DFT results

At the r2SCAN meta-GGA level, Cl-for-Al substitution at the Σ9 (221)[1-10] STGB of CsCl-type NiAl (most favorable segregation site, 1 solute per 0.74 nm²) shows a shortest Cl-Ni distance from the solute of 2.18 Å, a shortest Cl-Al distance from the solute of 2.58 Å, an atoms-in-molecules (AIM) charge of the Cl solute atom of -0.75 e and a volume of the Voronoi polyhedron around the Cl solute of 15.7 Å³.
At the r2SCAN meta-GGA level, NiSi (MnP-type), (011) twin boundary, Cl on Si site (most favorable segregation site, 1 solute per 0.66 nm²) shows a shortest Cl-Ni distance from the solute of 2.26 Å, a shortest Cl-Si distance from the solute of 2.88 Å, an atoms-in-molecules (AIM) charge of the Cl solute atom of -0.58 e and a volume of the Voronoi polyhedron around the Cl solute of 13.8 Å³.